Crystal; System; Functional; Remark; Result
amorphous GaZnO_x (Ga/Zn = 1/2); "O atom (bonded to 4 Zn; 2.89 Å from the defect) at an O vacancy (charge 0; the missing O was bonded to 1 Ga and 3 Zn; nearest metals Zn at 1.4 Å, Ga at 1.7 Å, Zn at 2.5 Å, Zn at 2.7 Å and Zn at 2.8 Å)"; DFT (r2SCAN); "such values missed their lab check; a learned potential made the glass; the sign means little, as η is near 1"; "¹⁷O quadrupolar coupling constant C_Q -2.74 MHz; asymmetry parameter of the nuclear quadrupole interaction 0.97"
amorphous oxide with a metal composition of In:Ga:Zn = 3:2:1; "O atom (neighbours Ga at 1.93 Å (which has 4 O), In at 2.04 Å (4 O), In at 2.20 Å (5 O), In at 2.50 Å (5 O); 2.03 Å from the defect) at an O vacancy (charge +2; the missing O was bonded to 1 In, 1 Ga and 1 Zn; nearest metals Ga at 2.1 Å, Zn at 2.1 Å, In at 2.2 Å, Ga at 3.1 Å and Ga at 3.3 Å)"; LAK on r²SCAN geometries; "such values missed their lab check; a learned potential made the glass"; "¹⁷O quadrupolar coupling constant C_Q 2.35 MHz; asymmetry parameter of the nuclear quadrupole interaction 0.45"
amorphous InZnO_x (In/Zn = 2/1); "O atom (bonded to 2 In and 1 Zn; to 2 In and 2 Zn without the defect; 3.06 Å from the defect) at an O vacancy holding one H (charge +1; as H on metal; the missing O was bonded to 3 In and 1 Zn; nearest metals In at 1.9 Å, In at 2.3 Å, In at 2.3 Å, Zn at 2.7 Å and In at 3.3 Å)"; LAK on r²SCAN geometries; "such values missed their lab check; a learned potential made the glass"; ¹⁷O quadrupolar coupling constant C_Q 4.98 MHz
amorphous InGaO_x (In/Ga = 1/1); O atom (bonded to 2 In and 2 Ga at 1.86 to 2.48 Å), defect-free, quenched sample 5; r²SCAN with semicore states; "such values missed their lab check; a learned potential made the glass"; ¹⁷O quadrupolar coupling constant C_Q -3.23 MHz